r²SCAN with the gap of HSE06, with independent particles run on Cu2CdSiTeS3 in Pmn2_1, No. 31 finished: highest principal refractive index at 1310 nm = 2.80
r²SCAN with the gap of HSE06, with independent particles run on Cu2MgIn2S5 in C222_1, No. 20 finished: highest principal refractive index at 1310 nm = 2.61
r²SCAN with the gap of HSE06, with independent particles run on CuCd2InS4 in Cm, No. 8 finished: highest principal refractive index at 1310 nm = 2.62
r²SCAN with the gap of HSE06, with independent particles run on SnSe2 in I-42d finished: highest principal refractive index at 1310 nm = 2.80
r²SCAN with the gap of HSE06, with independent particles run on LiBeAs in P4/nmm, No. 129 finished: highest principal refractive index at 1310 nm = 2.99
r²SCAN with the gap of HSE06, with independent particles run on AgCuAl2Se4 in I-42m, No. 121 finished: highest principal refractive index at 1310 nm = 2.57
r²SCAN with the gap of HSE06, with independent particles run on MgHfN2 in I41/amd finished: highest principal refractive index at 1310 nm = 2.66
r²SCAN with the gap of HSE06, with independent particles run on AgInTeS in I2_12_12_1, No. 24 finished: highest principal refractive index at 1310 nm = 2.87
r²SCAN with the gap of HSE06, with independent particles run on zinc cyanamide in I-42d, No. 122 finished: highest principal refractive index at 1310 nm = 2.15
r²SCAN with the gap of HSE06, with independent particles run on KScSe2 in R-3m, No. 166 finished: highest principal refractive index at 1310 nm = 2.46
r²SCAN with the gap of HSE06, with independent particles run on ordered ZnSe0.75S0.25 in R3m, No. 160 finished: highest principal refractive index at 1310 nm = 2.45